DFT results

When Pt₁₁Zr₉ [I4/m] (r2SCAN structure) is calculated with PBEsol + Boltzmann transport with a constant mean free path (remark: the same calculation in r2SCAN missed its lab check; the mean Hall coefficient's sign depends on the scattering that is assumed), the 295 K Hall concentration (unsigned, from the mean Hall coefficient) is 5.52 ×10²² cm⁻³ and the Hall mobility at 295 K normalized to a 1 nm mean free path is 0.511 cm²/(V s).

We ran r2SCAN + Boltzmann transport with a constant mean free path on Ni₂HfSi₂ [I4/mmm] (r2SCAN structure) (remark: this method missed its lab check) and found that its 295 K Hall concentration (unsigned, from the mean Hall coefficient) is 8.36 ×10²² cm⁻³ and its Hall mobility at 295 K normalized to a 1 nm mean free path is 0.767 cm²/(V s).

We ran LAK + Boltzmann transport with a constant mean free path on C14 Mg₂Ca (r2SCAN structure) (remark: the same calculation in r2SCAN missed its lab check) and found that its 295 K Hall concentration (unsigned, from the mean Hall coefficient) is 1.72 ×10²² cm⁻³ and its Hall mobility at 295 K normalized to a 1 nm mean free path is 2.06 cm²/(V s).

When Ag₂Lu [I4/mmm] (r2SCAN structure) is calculated with LAK + Boltzmann transport with a constant mean free path (remark: the same calculation in r2SCAN missed its lab check), the 295 K Hall concentration (unsigned, from the mean Hall coefficient) is 11.9 ×10²² cm⁻³ and the Hall mobility at 295 K normalized to a 1 nm mean free path is 0.326 cm²/(V s).

When YZnGa [P63/mmc] (r2SCAN structure) is calculated with HSE06 + Boltzmann transport with a constant mean free path (remark: the same calculation in r2SCAN missed its lab check), the 295 K Hall concentration (unsigned, from the mean Hall coefficient) is 14.4 ×10²² cm⁻³ and the Hall mobility at 295 K normalized to a 1 nm mean free path is 0.203 cm²/(V s).

We ran r2SCAN + Boltzmann transport with a constant mean free path on 3R-tantalum carbosulfide (r2SCAN structure) (remark: this method missed its lab check; without dispersion, so weakly bound layers or chains may lie too far apart; the bands' parts of the mean Hall coefficient nearly cancel, so unequal scattering could change even its sign; so anisotropic that a polycrystal's value can lie far from the mean; numerically unsure, as it hardly conducts in one direction) and found that its 295 K Hall concentration (unsigned, from the mean Hall coefficient) is 6.03 ×10²² cm⁻³.

When barium titanium selenide [P6₃/mmc] (r2SCAN structure) is calculated with r2SCAN+SOC + Boltzmann transport with a constant mean free path (remark: the same calculation in r2SCAN missed its lab check; without dispersion, so weakly bound layers or chains may lie too far apart; so anisotropic that a polycrystal's value can lie far from the mean), the 295 K Hall concentration (unsigned, from the mean Hall coefficient) is 0.251 ×10²² cm⁻³ and the Hall mobility at 295 K normalized to a 1 nm mean free path is 2.30 cm²/(V s).

We ran PBEsol + Boltzmann transport with a constant mean free path on CaNi2Si2 [I4/mmm] (r2SCAN structure) (remark: the same calculation in r2SCAN missed its lab check) and found that its 295 K Hall concentration (unsigned, from the mean Hall coefficient) is 14.0 ×10²² cm⁻³ and its Hall mobility at 295 K normalized to a 1 nm mean free path is 0.475 cm²/(V s).

When CaGa4 [I4/mmm] (r2SCAN structure) is calculated with PBEsol + Boltzmann transport with a constant mean free path (remark: the same calculation in r2SCAN missed its lab check; so anisotropic that a polycrystal's value can lie far from the mean), the 295 K Hall concentration (unsigned, from the mean Hall coefficient) is 3.33 ×10²² cm⁻³ and the Hall mobility at 295 K normalized to a 1 nm mean free path is 0.906 cm²/(V s).

When NaHg [Cmcm] (r2SCAN structure, axes c < a < b) is calculated with HSE06 + Boltzmann transport with a constant mean free path (remark: the same calculation in r2SCAN missed its lab check; so anisotropic that a polycrystal's value can lie far from the mean), the 295 K Hall concentration (unsigned, from the mean Hall coefficient) is 1.46 ×10²² cm⁻³ and the Hall mobility at 295 K normalized to a 1 nm mean free path is 2.37 cm²/(V s).

We ran PBEsol + Boltzmann transport with a constant mean free path on diruthenium phosphide [Pnma] (r2SCAN structure, axes b < a < c) (remark: the same calculation in r2SCAN missed its lab check) and found that its 295 K Hall concentration (unsigned, from the mean Hall coefficient) is 3.24 ×10²² cm⁻³ and its Hall mobility at 295 K normalized to a 1 nm mean free path is 1.00 cm²/(V s).

We ran LAK + Boltzmann transport with a constant mean free path on AgMgLa [P6̄2m] (r2SCAN structure) (remark: the same calculation in r2SCAN missed its lab check) and found that its 295 K Hall concentration (unsigned, from the mean Hall coefficient) is 3.39 ×10²² cm⁻³ and its Hall mobility at 295 K normalized to a 1 nm mean free path is 1.11 cm²/(V s).